Computed values

beta-gallium(III) oxide (C2/m, No. 12), Be–Li defect pair (Be_Ga–Li_Ga), charge -2, spin 1/2, on the Ga site with 4 O at a mean 1.84 Å and the Ga site with 6 O at a mean 2.00 Å, about C1 symmetry, nucleus: Be with 4 O at 1.63 to 1.74 Å, part of the defect, 1.69 Å from the atom with the most spin / HSE06 / smallest in absolute value of the three ⁹Be principal hyperfine couplings 1.11 MHz / ⁹Be hyperfine tensor principal value intermediate in absolute size 5.14 MHz / largest in absolute value of the three ⁹Be principal hyperfine couplings 5.71 MHz
3C-silicon carbide, substitutional Be impurity at the Si site, 3C polytype, charge 0, spin 1, about C2v symmetry, nucleus: Be with 2 C at 1.78 to 1.79 Å, part of the defect, 2.11 Å from the atom with the most spin / HSE06 / smallest in absolute value of the three ⁹Be principal hyperfine couplings 4.00 MHz / ⁹Be hyperfine tensor principal value intermediate in absolute size 4.23 MHz / largest in absolute value of the three ⁹Be principal hyperfine couplings 6.72 MHz